Co at the Ir(111)/β-Si3N4(0001) coincidence interface, one solute atom per 1.60 nm², matched at 25:3 surface cells, rotated by 30°, Si3N4 strained by 3.2% and 3.2% / r2SCAN (remark: this method missed its lab check; an idealized interface, with no sites tried inside the Si3N4; the fracture surfaces are metastable) / change in Griffith work of interfacial separation per solute atom (Rice-Wang, negative if embrittling), solute on the iridium fracture surface 0.12 eV / ΔW_sep (solute on the Ir fracture surface) 0.01 J/m²
fcc Cu Σ11 (113)[1-10] symmetric tilt grain boundary containing Au solute, one solute atom per 0.85 nm² / RPBE (remark: only its sign in r2SCAN was checked against measurements) / solute-induced change in the work of separation per solute atom in the Rice-Wang model, lowest-energy site on either fracture surface (negative = embrittling) -0.35 eV
Ar at the Σ5 symmetric tilt grain boundary with [001] tilt axis and (210) GB plane in bcc Mo, one solute atom per 0.89 nm² / r2SCAN (remark: only its sign was checked against measurements) / solute-induced change in the work of separation per solute atom in the Rice-Wang model, solute staying where cleavage leaves it (negative = embrittling) -6.41 eV / W_sep(segregated) − W_sep(clean), as-cleaved solute position -1.16 J/m²
Al-site P at the commensurate RuAl(110)/TiN(111) heterointerface, N-terminated on the TiN side, one solute atom per 1.64 nm², matched at 13:21 surface cells, rotated by 11.3°, TiN strained by 1.7% and -1.2% / r2SCAN (remark: this method missed its lab check; an idealized interface, with no sites tried inside the TiN; the host has moments that may be an artifact) / Rice-Wang ΔW_sep per solute, solute retained on the cleaved RuAl surface (< 0 embrittling) -0.68 eV / segregation-induced change in W_sep per unit area (solute staying on the RuAl fracture surface) -0.07 J/m²